Computed values

Compound  Symmetry  Method  Electron band mass [m₀]
Au2PtF6  P21/c  r²SCAN+rVV10  2.00
MnPr2BaS5  I4/mcm  r²SCAN  0.53
ordered InTe0.75Se0.25  Pmn21  r²SCAN+rVV10  0.29
MgAgNaBr4  Imma  r²SCAN+rVV10  0.30